{"compound": "La3Yb", "space_group": "Pm-3m", "system": "U: 5, valence: 2", "method": "r2SCAN+U, with Yb²⁺ and U = 5 eV", "highest filled 4f level in r2SCAN+U [eV]": -1.3}